First-principles data

crystal & symmetry & method & volume [A^3/atom] \\
\hline
Si5CGe4 & R3m, No. 160 & PET-OMAD-S (machine-learned potential) & 18.9 \\